Simulation summary

CuPt-ordered GaAs0.5P0.5 by HSE06 hybrid DFT → computed least direct gap 1.81 eV, density 4.71 g/cm³, energy above competing phases 11 meV/atom [lab value: GaAs0.5P0.5 (alloy, F-43m): smallest direct gap = 2.04 eV (polycrystal, 1e+17 carriers per cm³, 300 K, electroreflectance)]
MgNi4O5(O2)2 in P2/c by r2SCAN+U → computed least direct gap 0.48 eV
Ca3Al2O6 in R-3 by HSE06 hybrid DFT → computed least direct gap 4.99 eV
ZnInAsTe in R3m by HSE06 hybrid DFT → computed least direct gap 0.91 eV, computed band gap with spin-orbit coupling 0.71 eV, density 5.52 g/cm³, energy above competing phases 14 meV/atom
Y3ScO6 in Ia-3 by HSE06 hybrid DFT → computed least direct gap 5.37 eV, computed band gap with spin-orbit coupling 5.35 eV
FeAlO3 in R-3 by r2SCAN+U → computed least direct gap 2.51 eV
carlfriesite (CaTe3O8) by HSE06 hybrid DFT → computed least direct gap 3.73 eV, computed band gap with spin-orbit coupling 3.59 eV
Li3AuO3 in P4_2/mnm by r2SCAN meta-GGA → computed least direct gap 2.57 eV